Calculated properties

- bare (0001)-oriented rhenium surface, ordered monolayer of the carboxylic acid C9H18O2 (R-COOH → RCOO* + ½ H2, R = octyl), packing density 5.08 molecules/nm², 1 per supercell: BEEF-vdW on rev-vdW-DF2 geometries (remark: this kind of calculation missed its lab check; such changes were mostly too negative) work function shift relative to the uncoated surface -1.67 eV
- GaN(0001) with 75% of a monolayer of Cl, counted per top Ga atom, one impact of a neutral 50 eV Ar atom, perpendicular incidence, path missing Cl (1.8 Å above the top) by 1.65 Å and Cl (1.8 Å above the top) by 1.91 Å, slab temperature 0 K, depth origin at the host's highest atom, increasing downward: r²SCAN molecular dynamics (remark: one trajectory, not a mean) projectile–nearest-atom separation at 29.9 fs 1.36 Å, projectile–nearest-atom separation at 56.2 fs 2.14 Å, projectile–nearest-atom separation at 101.9 fs 2.99 Å, projectile–nearest-atom separation at 166.7 fs 2.38 Å, projectile–nearest-atom separation at 206 fs 3.10 Å
- amorphous HfO2 with 6.7 OH per nm², O atom (bonded to C; one of 2 alike) of intact adsorbed Co(CO)3(NO), coverage 0.84 per nm²: r²SCAN ΔSCF on r²SCAN+rVV10 geometries (remark: not checked against measurements; one small patch, and a learned potential made the glass) initial-state contribution to the O 1s core-level shift relative to O bonded to C in gas-phase Co(CO)$_{3}$(NO) 0.12 eV
- NH$_{2}$- and NH-covered beta-phase Si$_{3}$N$_{4}$(0001) (6.0 and 6.0 per nm², respectively), C atom (in C5H5Ni; bonded to H, 2 C and Ni; one of 2 alike) of the adsorbed product of the step N-H* + NiCp2 → N-Ni(C5H5)* + CpH, surface concentration Γ = 0.67 nm⁻²: HSE06 ΔSCF on r²SCAN+rVV10 geometries (remark: its lab check passed, but had no case like this; the product may have lower forms) BE(C 1s) relative to E$_{vac}$ of the surface prior to adsorption (single-line experimental calibration) 287.47 eV
- NiSi$_{2}$ (Fm-3m), vacancy-assisted lanthanum migration, Si-site substitutional–vacancy pair, vacancy also on the Si site: optB86b-vdW on r²SCAN geometries (remark: the same calculation in r2SCAN missed its lab check; an upper bound) activation energy of diffusion at a fixed vacancy concentration -0.95 eV
- RuO4 adsorbed on Ge(100)-(2×1), with one H on each dimer atom, coverage 0.78 per nm², reacted: split into GeRuO3H (with GeH from the surface, on Ge) and O (on Ge), 1 Ru-O bond opened: rev-vdW-DF2//r²SCAN+rVV10 (remark: not checked against measurements; other products may be lower) reaction energy for chemisorption from the gas, with reaction at the surface (negative = exothermic) -3.35 eV
- reaction Rh(acac)(CO)2* → Rh(acac)(CO)* + CO* on Rh(111) precovered with 3.8 CO per nm², 1.57 nm² cell, acac: acetylacetonate: optB88-vdW//rev-vdW-DF2 (remark: the same calculation in rev-vdW-DF2 missed its lab check on clean surfaces' barriers) barrier height from the adsorbed reactant to the transition state 0.30 eV, transition-state energy referenced to the vapour-phase reactant -3.28 eV, coverage-induced shift of the transition-state energy from its clean-surface value, both relative to the gas phase -0.26 eV
- amorphous mixed oxide of indium, gallium and zinc in the atomic proportions 1:3:6, H atom (neighbours Zn at 1.68 Å (which has 3 O), Ga at 1.89 Å (4 O); nearest O at 2.42 and 2.49 Å) at interstitial H (charge -1; as H on metal; nearest metals Zn at 1.7 Å, Ga at 1.9 Å, Ga at 2.8 Å, In at 2.8 Å and Zn at 2.9 Å): LAK on r²SCAN geometries (remark: such values missed their lab check, which had only other elements; a learned potential made the glass; usually not the lowest form at this charge) ²H quadrupolar coupling constant (C_Q) 0.065 MHz, asymmetry η$_{Q}$ of the quadrupole coupling tensor 0.05